Crystal & Case & Theory & Remark & Breaking C-H bond distance at the TS [Å] & Magnitude of the TS imaginary frequency with the slab atoms held fixed [cm-1] & net Bader charge of the adsorbate at the transition state [e] & Zero-point energy correction to the forward activation energy [eV] \\
\hline
the reaction Ru(C6H6)(chd)* → Ru(cyclo[CH2CHCHCHCHCH])(C6H6)* + H* on Ru(0001) precovered with 10.1 H per nm² & 1.59 nm² cell, chd: 1,3-cyclohexadiene & rev-vdW-DF2 & the search may have missed a lower arrangement of the layer & 1.60 & 875 & -0.01 & -0.14 \\